Within rev-vdW-DF2//r2SCAN+rVV10, the ligand transfer F* + SiH2Cl2 → Cl* + SiH2FCl, which hands Cl to a top Al atom (originally bonded to 3 O and 3 F) on F-terminated α-Al2O3(0001) (15.3 F/nm²) (1.37 nm² cell) (remark: r2SCAN+rVV10 missed its lab check on barriers; a surface atom is also pulled from its site) is found to have an energy barrier from the adsorbed state of 2.98 eV, a transition state energy with respect to the separated reactants of 2.74 eV, a reverse reaction barrier with the products still adsorbed of 1.14 eV and an effective activation energy Ea,eff (largest uphill climb from any state to a later one, desorption included) of 2.98 eV.
Within RPBE//r2SCAN+rVV10, the etch step *TiBr3 + HBr(g) → *TiBr3-Br + H (on 1 O), where Br is shared with Ti (HBr splitting its H-Br bond; once the site has reacted with 3 HBr) on bare anatase TiO2(001) (1.28 nm² cell) (remark: not checked against measurements; a higher saddle may lie on the way; the saddle covers only a later part of the step; the surface is metastable, as it has a lower form) is found to have a barrier height above an intermediate of 1.41 eV and a transition state energy with respect to the separated reactants of 0.95 eV.
Within rev-vdW-DF2//r2SCAN+rVV10, the reaction Cl* + H* → HCl(g) (recombinative desorption) at facing atoms of two dimer rows (Ge-Cl and Ge-H) on Ge(001) 2×1 surface without co-adsorbates (2.56 nm² cell) (remark: r2SCAN+rVV10 missed its lab check on barriers) is found to have an activation energy Ea of 1.11 eV, a reverse activation barrier measured from the adsorbed final state of 0.12 eV and a maximum uphill energy along the full pathway through desorption, from any state to any later one of 1.33 eV.
The reaction N-H* + SnCl4 → N-SnCl3* + HCl (first ligand exchange) on β-Si3N4(0001) surface with 6.0 NH2/nm² and 6.0 NH/nm² (1.50 nm² cell) was studied in rev-vdW-DF2//r2SCAN+rVV10 (remark: r2SCAN+rVV10 missed its lab check on barriers), where its reaction barrier with respect to the adsorbed initial state equals 1.20 eV, its TS energy relative to isolated reactants equals 0.16 eV, its E(TS) − E(adsorbed products) equals 0.04 eV and its maximum rise in energy from any state to a later one on the full reaction and desorption profile equals 1.21 eV.
The etch step (*Si)2(*SiCl)CCl → the surface without it + CCl2(g) (CCl2 leaving, with its neighbour's Cl; C in place of the reacting Si atom) on Cl-Si(100) surface (2×1, 1 Cl on each dimer atom) (1.18 nm² cell) was studied in HSE06-D3(BJ)//r2SCAN+rVV10 (remark: r2SCAN+rVV10 missed its lab check on barriers; a spin crossing wasn't calculated; for the first to leave a perfect terrace; its electronic state is in doubt; the products lie above the transition state; the saddle covers only part of the step), where its reaction barrier equals 5.08 eV.
Within r2SCAN+rVV10, the ligand transfer F* + Sn(acac)2 → acac* + SnF(acac), which hands acac to a top Sn atom (originally bonded to 6 F) on SnF4(001) (1.65 nm² cell) (remark: this method missed its lab check on barriers; a higher saddle may lie on the way; the saddle covers only a later part of the step) is found to have an activation energy from the initial state of 0.17 eV, a transition state energy with respect to the separated reactants of -1.59 eV and an effective activation energy Ea,eff (largest uphill climb from any state to a later one, desorption included) of 0.93 eV.
The ligand transfer F* + AlCl(CH3)2 → CH3* + AlFCl(CH3), which hands CH3 to a top Ca atom (originally bonded to 7 F) on CaF2(111) facet (1.52 nm² cell) was studied in RPBE//r2SCAN+rVV10 (remark: r2SCAN+rVV10 missed its lab check on barriers; a lower path may exist; no saddle was found; the barrier may be largely the molecule's release from another site), where its energy barrier from the adsorbed state equals 1.92 eV.
Within RPBE//r2SCAN+rVV10, the reaction H* + H* → H2(g) (recombinative desorption) at neighbouring atoms of two dimers in one row (Ge-H and Si-H) on H-covered Ge(001)-2×1 (2.56 nm² cell) (remark: r2SCAN+rVV10 missed its lab check on barriers) is found to have an activation energy Ea of 1.70 eV, a reverse activation barrier measured from the adsorbed final state of 0.01 eV and a maximum uphill energy along the full pathway through desorption, from any state to any later one of 1.70 eV.
Within r2SCAN+rVV10, the reaction CH3* + H* → CH4(g) (recombinative desorption) at two bonded surface atoms (Al-CH3 and As-H) on otherwise clean GaAs(110) surface (1.35 nm² cell) (remark: this method missed its lab check on barriers; a higher saddle may lie on the way) is found to have an activation energy Ea of 1.42 eV and a reverse activation barrier measured from the adsorbed final state of 1.50 eV.
The reaction N-H* + SiMe3(NMe2) → N-SiMe3* + HNMe2 (first ligand exchange) on θ-TaN(0001) terminated by a full layer of NH at the sites of the next N layer (0.89 nm² cell) was studied in RPBE//r2SCAN+rVV10 (remark: r2SCAN+rVV10 missed its lab check on barriers; its electronic state is in doubt), where its energy barrier measured from the adsorbed state equals 3.57 eV, its ETS relative to separated reactants equals 4.02 eV, its reverse activation barrier measured from the adsorbed final state equals 3.09 eV and its maximum uphill energy along the full pathway through desorption, from any state to any later one equals 4.02 eV.
The reaction CH3* → CH2* + H* (decomposition of an adsorbed fragment; the group's H moves to a surface N atom that is three or more bonds from its site, and its C atom bonds to a surface In atom that is two bonds from its site) at two bonded surface atoms (In-CH3 and N-H) on otherwise clean InN(11-20) (1.40 nm² cell) was studied in r2SCAN+rVV10 (remark: this method missed its lab check on barriers), where its activation energy Ea equals 1.43 eV and its ΔE‡_rev equals 0.66 eV.
The reaction H* + H* → H2(g) (recombinative desorption) at two bonded surface atoms (Ga-H and N-H) on otherwise clean GaAs(110) surface (1.35 nm² cell) was studied in ωB97M-V//r2SCAN+rVV10 (remark: r2SCAN+rVV10 missed its lab check on barriers), where its activation energy Ea equals 2.21 eV and its reverse activation barrier measured from the adsorbed final state equals 1.03 eV.
The reaction WF5* → WF4* + F* (further dissociation; following WF6 → WF5* + F*; the grafted W is bonded to five Co of the surface) on bare Co(0001) (0.84 nm² cell) was studied in r2SCAN+rVV10 (remark: not checked against measurements), where its activation energy Ea equals 0.08 eV and its ΔE‡_rev equals 0.35 eV.
Within ωB97M-V//r2SCAN+rVV10, the ligand transfer F* + BCl3 → Cl* + BFCl2, which hands Cl to a top Hf atom (originally bonded to 6 F) on amorphous HfOF2 (1.39 nm² cell) (remark: r2SCAN+rVV10 missed its lab check on barriers; a lower path may exist; one site of one small amorphous model; the barrier may be largely the molecule's release from another site) is found to have an energy barrier from the adsorbed state of 0.55 eV, a transition state energy with respect to the separated reactants of -0.17 eV and a reverse reaction barrier with the products still adsorbed of 0.54 eV.
Within ωB97M-V//r2SCAN+rVV10, the reaction O-Sb(OEt)2* + H → O-Sb(OEt)(OCHMe)* + H2 (hydrogen abstraction by a radical; following O-H* + Sb(OEt)3 → O-Sb(OEt)2* + EtOH; the grafted Sb is bonded to one O of the surface) on α-cristobalite SiO2(101) surface with a single-silanol density of 4.9 nm⁻² (1.63 nm² cell) (remark: not checked against measurements) is found to have an energy barrier measured from the adsorbed state of 0.13 eV, an ETS relative to separated reactants of 0.27 eV, a reverse activation barrier measured from the adsorbed final state of 0.62 eV and a maximum uphill energy along the full pathway through desorption, from any state to any later one of 0.27 eV.
Within rev-vdW-DF2//r2SCAN+rVV10, the reaction As(CH3)3(g) → As(CH3)2* + CH3* (dissociative adsorption; As(CH3)2 goes to the P atom and CH3 to the Ga atom) at two bonded surface atoms (bare Ga and bare P) on bare (110) face of GaP (1.25 nm² cell) (remark: r2SCAN+rVV10 missed its lab check on barriers; a higher saddle may lie on the way) is found to have a reaction barrier with respect to the adsorbed initial state of 2.32 eV, a TS energy relative to isolated reactants of 1.23 eV and a barrier ΔE‡ to the back reaction of 2.36 eV.
The reaction La-O + H2 → La-H + H-O of one molecule with one La-O bond in a-La2O3 (at the bond with the lowest transition state found) was studied in rev-vdW-DF2 on r2SCAN+rVV10 geometries (remark: barely checked against measurements; a learned potential made the glass; probably about 0.2 eV too low, to judge by coupled cluster on molecules; the search is unsure in glasses with a metal; not counting bonds whose product is barely a minimum; the attacked bond doesn't fully break), where its Ea (from the molecule's lowest state next to the bond) equals 0.12 eV.
Within r2SCAN+rVV10, the reaction Ga(C2H5)2* → GaC2H5* + H* + C2H4(g) (β-hydride elimination; the group's β H atom goes to a surface As atom that is two bonds from its site) at a threefold atom at the trench's edge and the dimer atom that it bears (Ga-H and As-Ga(C2H5)2) on otherwise clean (001) surface of GaAs in the β2(2×4) structure (2.55 nm² cell) (remark: not checked against measurements) is found to have an activation energy from the start of the reaction path of 2.28 eV, a reverse activation barrier measured from the adsorbed final state of 0.45 eV and a maximum uphill energy along the full pathway through desorption, from any state to any later one of 2.31 eV.
The reaction AlCl3(g) → AlCl2* + Cl* (dissociative adsorption; AlCl2 goes to the N rest atom and Cl to the Al adatom) at an adatom and the nearest rest atom (bare Al and bare N) on clean 2×2-reconstructed AlN(000-1) with aluminum adatoms (1.00 nm² cell) was studied in rev-vdW-DF2//r2SCAN+rVV10 (remark: r2SCAN+rVV10 missed its lab check on barriers), where its reaction barrier with respect to the adsorbed initial state equals 0.52 eV, its TS energy relative to isolated reactants equals -4.51 eV and its barrier ΔE‡ to the back reaction equals 1.19 eV.
Within HSE06-D3(BJ)//r2SCAN+rVV10, the reaction Ga(C2H5)2* → GaC2H5* + H* + C2H4(g) (β-hydride elimination; the group's β H atom goes to a surface In atom that is bonded to its site) at two bonded surface atoms (In-H and P-Ga(C2H5)2) on otherwise clean InP(110) surface (1.47 nm² cell) (remark: not checked against measurements) is found to have an activation energy from the start of the reaction path of 1.86 eV, a reverse activation barrier measured from the adsorbed final state of 0.15 eV and a maximum uphill energy along the full pathway through desorption, from any state to any later one of 2.07 eV.
Within PBE0-D3(BJ) on r2SCAN+rVV10 geometries, the reaction Al-O + NH3 → Al-NH2 + H-O of one molecule with one Al-O bond in a-LaAlO3 (at the bond with the lowest transition state found) (remark: barely checked against measurements; a learned potential made the glass; probably about 0.2 eV too low, to judge by coupled cluster on molecules; the search is unsure in glasses with a metal) is found to have an Ea (from the molecule's lowest state next to the bond) of 0.83 eV.
Within PBE0-D3(BJ) on r2SCAN+rVV10 geometries, the reaction La-O + NH3 → La-NH2 + H-O of one molecule with one La-O bond in amorphous La2Si2O7 (at one 2.43 Å bond picked as typical, with the attacked La bonded to 8 O, and the leaving O to 1 Si and 2 La at angles of 108° and 157° to the bond) (remark: barely checked against measurements; a learned potential made the glass; other bonds change too; probably about 0.2 eV too low, to judge by coupled cluster on molecules; the search is unsure in glasses with a metal; a higher saddle may lie on the way) is found to have an Ea (from the molecule's lowest state next to the bond) of 0.44 eV.
The ligand transfer F* + B(CH3)3 → CH3* + BF(CH3)2, which hands CH3 to a top Hf atom (originally bonded to 5 F and 1 O) on amorphous HfO2 with 6.7×10¹⁴ F atoms/cm² (1.19 nm² cell) was studied in RPBE//r2SCAN+rVV10 (remark: r2SCAN+rVV10 missed its lab check on barriers; a lower path may exist; one patch of a glass that a learned potential made; the surface is metastable, as it has a lower form), where its energy barrier from the adsorbed state equals 0.54 eV, its transition state energy with respect to the separated reactants equals 1.14 eV, its reverse reaction barrier with the products still adsorbed equals 0.23 eV and its effective activation energy Ea,eff (largest uphill climb from any state to a later one, desorption included) equals 1.14 eV.
Within RPBE//r2SCAN+rVV10, the etch step *OH + *OH → *O + H2O(g) (H2O forming from OH and a neighbouring OH; once the site has reacted with 2 HF) on unmodified (001) face of monoclinic-phase WO3 (1.08 nm² cell) (remark: not checked against measurements; the initial surface may have a lower form) is found to have an energy barrier of 0.79 eV and a reverse reaction barrier with the products still adsorbed of 1.17 eV.
The reaction CH3* + H* → CH4(g) (recombinative desorption) at two top atoms that face each other across a trough (In-CH3 and Sb-H) on otherwise clean InSb(110) surface (1.80 nm² cell) was studied in RPBE//r2SCAN+rVV10 (remark: r2SCAN+rVV10 missed its lab check on barriers), where its activation energy Ea equals 0.92 eV and its reverse activation barrier measured from the adsorbed final state equals 2.20 eV.
The reaction H2O(g) → OH* + H* (dissociative adsorption; OH goes to the Sn atom and H to the Ge atom) at the two atoms of one dimer (bare Ge and bare Sn) on otherwise H-passivated Ge(001)-2×1 surface (2.56 nm² cell) was studied in r2SCAN+rVV10 (remark: this method missed its lab check on barriers), where its energy barrier measured from the adsorbed state equals 0.95 eV, its ETS relative to separated reactants equals 0.34 eV and its ΔE‡_rev equals 1.39 eV.
Within r2SCAN+rVV10, the ligand transfer F* + AlF(CH3)2 → CH3* + AlF2(CH3), which hands CH3 to a top Zn atom (originally bonded to 4 F and 1 O) on (10-10) surface of fluorinated wurtzite-type ZnO, 11.9 F atoms/nm² (1.34 nm² cell) (remark: this method missed its lab check on barriers; a higher saddle may lie on the way; the surface is metastable, as it has a lower form) is found to have an energy barrier from the adsorbed state of 0.51 eV, a transition state energy with respect to the separated reactants of -1.34 eV and a reverse reaction barrier with the products still adsorbed of 0.97 eV.
The reaction AsH2C(CH3)3(g) → AsHC(CH3)3* + H* (dissociative adsorption; AsHC(CH3)3 goes to the Al atom and H to the Sb atom) at two bonded surface atoms (bare Al and bare Sb) on AlSb(110) clean surface (1.61 nm² cell) was studied in r2SCAN+rVV10 (remark: this method missed its lab check on barriers), where its energy barrier measured from the adsorbed state equals 1.26 eV, its ETS relative to separated reactants equals 0.11 eV and its ΔE‡_rev equals 0.69 eV.
Within r2SCAN+rVV10, the ligand transfer Cl* + Ga(CH3)3 → CH3* + GaCl(CH3)2, which hands CH3 to a top Mg atom (originally bonded to 5 Cl) on MgCl2(10-14) (1.56 nm² cell) (remark: this method missed its lab check on barriers; no saddle was found) is found to have an energy barrier from the adsorbed state of 1.97 eV and an effective activation energy Ea,eff (largest uphill climb from any state to a later one, desorption included) of 1.97 eV.
Within r2SCAN+rVV10, the reaction (O)2InMe* + H2O → (O)2In(OH)* + CH4 (co-reactant's ligand exchange; following O-H* + InMe3 → O-InMe2* + CH4 and then O-H* + O-InMe2* → (O)2InMe* + CH4; the grafted In is bonded to three O of the surface) on hydroxylated bixbyite In2O3(111) with 3.4 bridging OH/nm² (1.78 nm² cell) (remark: this method missed its lab check on barriers; the barrier may be largely the molecule's release from another site) is found to have an energy barrier measured from the adsorbed state of 1.89 eV, an ETS relative to separated reactants of 0.90 eV and a reverse activation barrier measured from the adsorbed final state of 1.36 eV.
Within rev-vdW-DF2//r2SCAN+rVV10, the reaction AlMe2(OiPr) → AlMe(OiPr)* + Me* (dissociative adsorption) on clean Cu(111) (0.88 nm² cell) (remark: r2SCAN+rVV10 missed its lab check on barriers) is found to have an energy barrier measured from the adsorbed state of 0.40 eV, an ETS relative to separated reactants of -0.74 eV, a ΔE‡_rev of 0.22 eV and an overall barrier height, largest energy difference between any state and a later, higher one of 0.40 eV.
Within RPBE//r2SCAN+rVV10, the reaction N-H* + WF6 → N-WF5* + HF (first ligand exchange) on NH-terminated TiN(111) with NH at every N site of the next layer (0.93 nm² cell) (remark: r2SCAN+rVV10 missed its lab check on barriers; a higher saddle may lie on the way; a lower path may exist) is found to have an energy barrier measured from the adsorbed state of 2.31 eV and an ETS relative to separated reactants of 1.78 eV.